LuO4Sb (P2/c)
functional: DFT-r2SCAN
lowest Γ-point phonon frequency excluding acoustic modes (imaginary reported as negative): 103.9 1/cm